At the PET-MAD-S 1.6 (machine-learned potential) level, a neutral N vacancy (next to 6 Ta) in TaNbN (space group P-3m1) (24-atom cell, from the pure elements) shows a defect formation enthalpy ΔH_f of 2.92 eV. According to r²SCAN, Mn₆Rh₅Pd (space group Cmmm, orthorhombic) has a lowest ω_opt(Γ) (< 0 if imaginary) of 106.0 cm^-1. According to HSE06, a neutral vacant Ga site (Va(Ga)) (12-fold site) in ZrFeGa₅ (space group P4/mmm, tetragonal) (28 atoms/cell) has a D(E) averaged from about 0.4 eV below to about 0.4 eV above E_F of 0.298 states/eV per atom. According to PET-OMat-S (machine-learned potential), a neutral vacant Si site (Va(Si)) (site 7 of 7) in SnSi₇C₂ (space group Cm, monoclinic) (30-atom supercell, referenced to the pure elements) has a defect formation enthalpy ΔH_f of 2.19 eV. According to r²SCAN, neutral antisite Bi on the Mg sublattice (Bi(Mg)) (site 3 of 5) in Mg₁₄InBi (space group P4/mmm, tetragonal) (32 atoms/cell) has a D(E) averaged from about 0.4 eV below to about 0.4 eV above E_F of 0.394 states/eV per atom. At the r²SCAN level, a substitutional Mn impurity at the Ge site (Mn(Ge)) in tungsten digermanide (space group I4/mmm, tetragonal) (sublattice concentration 1/18) shows a D(E) averaged from about 0.4 eV below to about 0.4 eV above E_F of 0.260 states/eV per atom, a spin polarisation of the electronic states near the Fermi level of 20.29 %, a net spin magnetic moment per cell of 3.615 μB and a highest spin magnetic moment among all atomic sites of 3.717 μB. According to r²SCAN, the (100) surface of silver indium sulfide (space group Pmn2₁, orthorhombic) (10.3 Å thick) has an electron affinity χ of 4.61 eV. According to r²SCAN, a 2D sheet of ScGeTe₃ (space group P2₁/m, monoclinic) (1L) (remark: doubtful: it includes the strain energy of another functional's geometry) has an E_form of -0.67 eV per atom. At the LDA level, the (110) surface of zinc-blende boron phosphide (space group F4̄3m, cubic) (9.6 Å thick) (remark: doubtful: it includes the strain energy of another functional's geometry) shows an E_surf of 2.34 J/m2. At the HSE06 level, the (100) surface of Cu₃InSe₄ (space group I4̄2m, tetragonal) (11.2 Å thick) shows a D(E) averaged from about 0.2 eV below to about 0.2 eV above E_F of 0.379 states/eV per atom. At the HSE06 level, the (001) surface of LiTiSi₂O₆ pyroxene (7.4 Å thick) shows a net spin moment of 0.10 μB/atom. According to sX-LDA, the (100) surface of Cd₂ZnS₂Te (space group Imm2, orthorhombic) (8.3 Å thick) has an electron affinity χ of 4.12 eV. At the HSE06 level, a neutral vacant Pd site (Va(Pd)) (next to 10 Pd and 2 Pt) in PtPd₈ (space group I4/mmm, tetragonal) (27-atom cell, Pd-rich growth conditions) (remark: doubtful: it includes the strain energy of another functional's geometry) shows a defect formation enthalpy ΔH_f of 1.28 eV. According to GGA-PBEsol, K2NaP (space group P63mc) (remark: doubtful: the gap is so narrow that the bands may be inverted) has a conduction-band effective mass of 0.09 m_0. At the MACE-MPA-0 (machine-learned potential) level, RhPdAu₇ (space group Imm2, orthorhombic) shows a Hill-averaged shear modulus G_H of 32.67 GPa, a Young's modulus (Voigt–Reuss–Hill average) of 91.17 GPa, a max. Γ phonon freq. (computed cell) of 136.9 cm^-1, a formation energy referenced to the I4/mmm phases of RhPd₈ and RhAu₈ of -21.64 meV/atom, a Voigt-Reuss-Hill Poisson ratio ν_VRH of 0.395 and a speed of sound (longitudinal, polycrystalline) of 3.336 km/s. According to GGA-PBEsol, the (112̄0) surface of ZrPtGe (space group P6₃mc, hexagonal) (4.3 Å thick) has an E_surf of 1.79 J/m2. At the r2SCAN+D3(BJ) level, a substitutional Se impurity at the S site (Se(S)) (site 1 of 4) in ZrTaMo₂S₈ (space group P6̄m2, hexagonal) (sublattice concentration 1/32) shows a D(E) averaged from about 0.4 eV below to about 0.4 eV above E_F of 0.272 states/eV per atom. At the r²SCAN level, a substitutional vanadium impurity at the Ti site in Sc₂TiInO (space group P4/mmm, tetragonal) (sublattice concentration 1/6) shows a D(E) averaged from about 0.4 eV below to about 0.4 eV above E_F of 0.666 states/eV per atom, a spin polarisation of the electronic states near the Fermi level of 16.82 %, a net spin magnetic moment per cell of 11.32 μB and a highest spin magnetic moment among all atomic sites of 2.139 μB. According to GGA-PBEsol, a neutral Ag vacancy (site 1 of 6) in Pt5Ag6 (space group Cm) (33-atom cell, Ag-rich) has a defect formation enthalpy ΔH_f of 1.00 eV. According to r²SCAN, a neutral vacant Cr site (Va(Cr)) in CrRu₅Si₄ (space group P4/mmm, tetragonal) (40 atoms/cell) (remark: not the ground state) has an average nearest-neighbor outward relaxation at the defect site of -0.032 Å and a maximum change in position of a host atom of 0.145 Å. At the r2SCAN+D4 level, a substitutional N impurity at the S site (N(S)) (next to 1 Cd and 3 Mg) in Mg₂Cd₃S₃Se₂ (space group Cm, monoclinic) (sublattice concentration 1/9) (remark: doubtful: the moment doesn't fit the electron count, so bands are partly filled on this k-mesh) shows a net spin magnetic moment per cell of 0.501 μB and a highest spin magnetic moment among all atomic sites of 0.129 μB. According to r²SCAN, a substitutional Pd impurity at the Co site (Pd(Co)) in LaCoIn₅ (space group P4/mmm, tetragonal) (sublattice concentration 1/4) has a ΔE_sub of -1.66 eV. According to HSEsol, SnSeTe (space group C2, monoclinic) has a median of the energy distribution of optical transitions of 2.240 eV. According to HSE06, TaIrCu₃Ni (space group R3m, rhombohedral) has a calculated E_gap of 0.00 eV.